First-principles data

reaction Ru(C2H5)Cp(CO)2* → Ru(C2H5)Cp(CO)* + CO* on Ru(10-15) precovered with 8.9 CO per nm², A = 1.69 nm² by harmonic transition-state theory on optB88-vdW//rev-vdW-DF2 (remark: the same calculation in rev-vdW-DF2 missed its lab check on clean surfaces' barriers; any barrier to entering the layer is left out; may be too fast, as any rise to the separated fragments isn't counted) → log10 of the reactive sticking coefficient at 300 °C, neglecting site blocking by the layer 0.0